First-principles data

a collision-limit estimate on CCSD(T)//PBE0-D3(BJ) run on the gas-phase reaction Ga(CH2tBu)Cl2 → GaCl2 + CH2tBu (remark: not checked against measurements) finished: log10 k∞ (s⁻¹), upper bound, 200 °C = -14.7, log10 k∞ (s⁻¹), upper bound, 300 °C = -8.6, log10 k∞ (s⁻¹), upper bound, 400 °C = -4.3
a collision-limit estimate on PBE0-D3(BJ) run on the gas-phase reaction SbPh3 → SbPh2 + Ph (remark: not checked against measurements) finished: log10 k∞ (s⁻¹), upper bound, 200 °C = -10.7, log10 k∞ (s⁻¹), upper bound, 300 °C = -5.3, log10 k∞ (s⁻¹), upper bound, 400 °C = -1.5